DFT results

tetragonal Rb₂CuAuCl₂Br₄ (100) surface [I4/mmm], 7.4 Å film by HSE → IP 6.66 eV